Calculated properties

Compound	Symmetry	Method	E_form [eV/atom]
Na3Y2ScS6	C2/m	DFT (r2SCAN)	-2.1